DFT results

Task: estimate the MACE-MPA-0 (machine-learned potential) result for the Mg3PtGa3Ge2(10-10) surface (P-62m) (film 11.7 angstroms in thickness).
Answer: E_surf 0.7 J/m^2

Q: What does PET-MAD-S 1.6 (machine-learned potential) give for the Ta3Au(110) surface (P4/mmm) (film 7.1 angstroms in thickness)?
A: The E_surf is 2.3 J/m^2.

Q: What does DFT (PBEsol) give for the CoAg2Cu(11-20) surface (R3m) (film 8.1 angstroms in thickness)?
A: The E_surf is 1.3 J/m^2.

Q: What does r2SCAN+SOC give for the ordered Zr0.5Ti0.5PtSi(11-20) surface (R3m) (film 4.2 angstroms in thickness) (remark: doubtful: it includes the strain energy of another functional's geometry)?
A: The E_surf is 2.1 J/m^2.

Task: estimate the PET-OMAD-S (machine-learned potential) result for the (10-10) surface of K2NaBi (P63/mmc) (4.9 Å film).
Answer: E_surf 0.3 J/m^2

Q: What does DFT (PBEsol) give for the LaRuAsO(100) surface (P4/nmm) (film 6.1 angstroms in thickness)?
A: The E_surf is 1.5 J/m^2.

Task: estimate the PET-OMat-S (machine-learned potential) result for the MoPt8(100) surface (I4/mmm) (film 8.3 angstroms in thickness).
Answer: E_surf 1.9 J/m^2

Task: estimate the hybrid DFT (HSE06) result for the ordered Hf0.5Zr0.5Ga(110) surface (I41md) (film 6.8 angstroms in thickness) (remark: doubtful: it includes the strain energy of another functional's geometry).
Answer: E_surf 1.8 J/m^2

Task: estimate the DFT (r2SCAN) result for the (111) surface of Co (Fm-3m) (4.0 Å film).
Answer: E_surf 2.3 J/m^2
Experiment gives Co (Fm-3m) a mean surface energy of 2.282 J/m² (high temperature, near melting point).

Q: What does HSE12s give for the YIrSn(001) surface (Pnma) (film 8.0 angstroms in thickness) (remark: doubtful: it includes the strain energy of another functional's geometry)?
A: The E_surf is 1.5 J/m^2.

Q: What does r2SCAN+SOC give for the Sr2Pt2Al3(001) surface (C2/m) (film 12.9 angstroms in thickness) (remark: doubtful: it includes the strain energy of another functional's geometry)?
A: The E_surf is 1.1 J/m^2.

Task: estimate the DFT (r2SCAN) result for the ordered In0.5GaAl0.5Se3(001) surface (C2/c) (film 6.5 angstroms in thickness).
Answer: E_surf 0.2 J/m^2

Q: What does optB88-vdW give for the GaAl5(11-20) surface (P-6m2) (film 7.1 angstroms in thickness) (remark: doubtful: it includes the strain energy of another functional's geometry)?
A: The E_surf is 0.9 J/m^2.

Q: What does DFT (PBEsol) give for the Sc3Ru2IrAl3(10-10) surface (P-62m) (film 5.9 angstroms in thickness)?
A: The E_surf is 1.8 J/m^2.

Q: What does hybrid DFT (HSE06) give for the Ru3Pt5(110) surface (P4/mmm) (film 3.8 angstroms in thickness) (remark: doubtful: it includes the strain energy of another functional's geometry)?
A: The E_surf is 2.3 J/m^2.

Q: What does SevenNet-0+D3(BJ) (machine-learned potential) give for the (010) surface of Y2Se3 (C2/c) (12.0 Å film)?
A: The E_surf is 0.7 J/m^2.

Task: estimate the EAM (force field) result for the TiAu4(101) surface (I4/m) (film 10.1 angstroms in thickness).
Answer: E_surf 1.2 J/m^2

Task: estimate the DFT (r2SCAN) result for the Li3NbO4(100) surface (I4/mmm) (film 10.2 angstroms in thickness).
Answer: E_surf 0.6 J/m^2

Task: estimate the PET-OMAD-S (machine-learned potential) result for the CaY2Cu(110) surface (P4/mmm) (film 4.9 angstroms in thickness).
Answer: E_surf 0.7 J/m^2

Q: What does SevenNet-l3i5 (machine-learned potential) give for the IrRh(010) surface (Pmmn) (film 11.4 angstroms in thickness)?
A: The E_surf is 2.1 J/m^2.

Q: What does hybrid DFT (HSE06) give for the CaTa2O6(010) surface (C2/m) (film 5.7 angstroms in thickness)?
A: The E_surf is 1.0 J/m^2.

Task: estimate the DFT (r2SCAN) result for the MnCoGa(110) surface (I4mm) (film 4.2 angstroms in thickness).
Answer: E_surf 1.5 J/m^2

Task: estimate the r2SCAN+rVV10 result for the CsMo3S3(10-10) surface (P63/m) (film 8.0 angstroms in thickness) (remark: doubtful: it includes the strain energy of another functional's geometry).
Answer: E_surf 0.3 J/m^2

Q: What does DFT (r2SCAN) give for the (11-20) surface of AlGaN2 (P3m1) (6.3 Å film)?
A: The E_surf is 2.2 J/m^2.

Task: estimate the rMS-RPBEl result for the B2 GdAl(110) surface (Pm-3m) (film 5.1 angstroms in thickness) (remark: doubtful: it includes the strain energy of another functional's geometry).
Answer: E_surf 0.9 J/m^2

Q: What does optB88-vdW give for the (110) surface of HfZr5Ru4 (P4/mmm) (4.6 Å film) (remark: doubtful: it includes the strain energy of another functional's geometry)?
A: The E_surf is 1.9 J/m^2.

Task: estimate the HSE12s result for the (110) surface of TiNi4 (I4/m) (7.9 Å film) (remark: doubtful: it includes the strain energy of another functional's geometry).
Answer: E_surf 2.1 J/m^2

Task: estimate the HISS result for the V2WSi6(001) surface (C222) (film 12.7 angstroms in thickness) (remark: doubtful: it includes the strain energy of another functional's geometry).
Answer: E_surf 1.7 J/m^2

Task: estimate the MACE-MPA-0 (machine-learned potential) result for the (11-20) surface of Np2NSb (R-3m) (6.7 Å film).
Answer: E_surf 1.0 J/m^2

Task: estimate the PET-OMAD-S (machine-learned potential) result for the (110) surface of LiMgPtSb (F-43m) (4.6 Å film).
Answer: E_surf 0.6 J/m^2

Q: What does HSEsol give for the (110) surface of Fe5Si (P4/mmm) (7.9 Å film) (remark: doubtful: it includes the strain energy of another functional's geometry)?
A: The E_surf is 2.1 J/m^2.

Q: What does DFT (r2SCAN) give for the (100) surface of Au3AgIn5 (I-4m2) (9.2 Å film)?
A: The E_surf is 0.7 J/m^2.